First-principles data

Task: estimate the RPBE + transition-state theory with r²SCAN vibrations result for cobalt disilicide (CoSi2) in Fm-3m (Si excess of 0.2 at.%) (remark: the same calculation in r2SCAN missed its lab check on diffusion in compounds; the vibrations may not be converged with the k-points; a lower path may exist).
Answer: log10 D of whole formula units (D in cm²/s, net transport, not tracer) at 100 °C -40.4, log10 D of whole formula units (D in cm²/s, net transport, not tracer) at 300 °C -27.7 and log10 D of whole formula units (D in cm²/s, net transport, not tracer) at 400 °C -24.1

Task: estimate the PBEsol + transition-state theory with r²SCAN vibrations result for palladium silicide (Pd2Si) in P-62m (Pd excess of 0.2 at.%) (remark: the same calculation in r2SCAN missed its lab check on diffusion in compounds; the vibrations may not be converged with the k-points; may not be converged with the cell's size; the crystal distorts easily, so it may depend on the cell; may be far off, as the crystal is nearly unstable; a lower path may exist).
Answer: log10[Df.u. (cm² s⁻¹)] for net mass transport, not tracer diffusion, at 100 °C, ∥ c -14.7, log10[Df.u. (cm² s⁻¹)] for net mass transport, not tracer diffusion, at 300 °C, ∥ c -11.5 and log10[Df.u. (cm² s⁻¹)] for net mass transport, not tracer diffusion, at 400 °C, ∥ c -10.7